## ordered GeSe0.25S0.75 (#2), silver-for-germanium substitution (AgGe)
the study of a defect in HSE06 (with r2SCAN+rVV10's lattice and size correction) results
acceptor transition level of the defect above the valence band maximum (HSE06): 0.08 eV
HSE06 energy separation between the deepest defect level and the nearest band edge: 0.08 eV